DFT results

(10-13)-oriented ScCuS$_{2}$ surface in P3m1 | r²SCAN | surface energy 0.60 J/m^2